{"compound": "Ba2S3Zn", "space_group": "Pnma", "method": "r2SCAN+rVV10", "total magnetic moment per atom [μB/atom]": 0.00}
{"compound": "Cr2MnB3", "space_group": "Cmcm", "method": "DFT (PBE)", "total magnetic moment per atom [μB/atom]": 0.30}
{"compound": "AgCs2F", "space_group": "R-3m", "method": "r2SCAN meta-GGA", "cell volume per atom [Å3/atom]": 37.3}
{"compound": "Cl5KLa2", "space_group": "I4/mcm", "method": "HSE06+D3", "calculated band-gap energy [eV]": 0.76}
{"compound": "Na4O5W", "space_group": "C2/m", "method": "DFT (PBE)", "calculated Eg^dir [eV]": 3.37}
{"compound": "B3P5W", "space_group": "R3m", "method": "r2SCAN meta-GGA", "bulk modulus [GPa]": 165}
{"compound": "AgO3Pd", "space_group": "Im-3", "method": "r2SCAN meta-GGA", "calculated band-gap energy [eV]": 0.00}
{"compound": "FeNi2Se4", "space_group": "Fd-3m", "method": "r2SCAN meta-GGA", "largest site-resolved magnetic moment [μ_B]": 3.22, "magnetization [T]": 0.15, "Fermi-level spin polarization magnitude [%]": 53, "energy by which FM order is favored over the best competing order [meV per magnetic atom]": 129}